DFT results

* AlN [R-3m], under +0.8% of biaxial strain in the (111) plane: PBE+D3(BJ) calculated largest energy gap near the Fermi level 4.449 eV, calculated occupied-unoccupied gap 4.449 eV [observed: unstrained AlN (hexagonal): band gap = 6.2 eV (300 K, direct)]
* rock-salt ZrN [Fm-3m], (001) surface, 4.6 Å film: r2SCAN+SOC surface energy γ 1.58 J/m^2
* Ni2PdCoFe6 [P4mm], Ga replacing Fe (site 6 of 6), 8.33% Ga: r2SCAN unit cell dimension a 2.665 angstrom, c 16.90 angstrom, mean dopant-site bond length (CN = 14) 2.695 angstrom, lattice volume change on a per-atom basis 0.557 %
* VNa3O4 [I-42m], Sn replacing vanadium, under +2.4% of biaxial strain in the (001) plane, 1 in 4: PBEsol M_tot per cell 1 Bohr magnetons, largest local magnetic moment (spin contribution) 0.157 Bohr magnetons
* Re3Se4Cl [P-1], sheet, 2 layers: HSE06@PBE calculated smallest valence-to-conduction band gap at the same k-point 2.024 eV
* Hf2SSe3 [Pm]: MACE-MPA-0+D3(BJ) (machine-learned potential) (remark: without LO-TO splitting) highest optical phonon frequency at Γ 293 cm-1
* SnHf2SiO8 [I-4m2], Bi replacing Sn, 1 in 4: LDA calculated largest energy gap near the Fermi level 2.028 eV, calculated occupied-unoccupied gap 0.243 eV
* Ga2Al3P3As2 [Imm2], (100) surface, 4.0 Å film: PBE0@PBE electron affinity (EA) 3.10 eV